Computed values

Calculations on a (110)-oriented VW₃Cr₄ surface in No. 123 (film 4.2 angstroms in thickness) with PBEsol yield a density of states within about 0.2 eV of the Fermi energy of 1.361 states/eV per atom.

Calculations on a (10-10)-oriented LaCuGa surface in No. 189 (film 12.2 angstroms in thickness) with HSE06 yield a density of states within about 0.2 eV of the Fermi energy of 0.589 states/eV per atom.

With WC, we obtain for a (0001)-oriented Ti₂Pd₂Sn surface in No. 166 (film 4.7 angstroms in thickness) a calculated bandgap energy of 0.00 eV.

Calculations on Sn substituting for Ga (site 1 of 2) in HfTiFe2Ir2Ga2 in P-4m2 (1 in 8) with r2SCAN (remark: doubtful: the moment doesn't fit the electron count, so bands are partly filled on this k-mesh) yield a total magnetic moment per cell of 0.817 μ_B and a largest atomic spin magnetic moment of 1.319 μ_B.

Calculations on a bismuth atom occupying a sulfur lattice site (Bi_S) (site 2 of 10) in AgZn₃InS₅ in No. 1 (1 in every 20 substituted) with r2SCAN+D3(BJ)-ATM (remark: doubtful: it includes the strain energy of another functional's geometry) yield a substitution energy E_sub of 3.49 eV.

Calculations on Y₄AlCl₅ in No. 2 with HISS yield a density of states within about 0.4 eV of the Fermi energy of 0.242 states/eV per atom.

With r2SCAN, we obtain for Hf2NbPd15Si3 in Cmmm a calculated density of 10.90 g/cm³, a ⟨d_NN⟩ of 2.552 angstrom, a unit-cell edge length a of 5.610 angstrom, a b-axis length of 16.87 angstrom, a unit cell dimension c of 6.863 angstrom and an average bond length from Nb to its 12 closest atoms of 2.796 angstrom.

With HSE06, we obtain for a (111) film of Ir₆Al₂B (slab thickness of about 9 Å, surface indexed in the ordered cell) a calculated bandgap energy of 0.00 eV.